Simulation summary

[HSE06 + SOC] B6CLi (Amm2), holes: highest power factor over relaxation time (with a coefficient of at least 100 microvolt per K, 300 K) = 2.9 ×10¹⁰ W/(m K² s)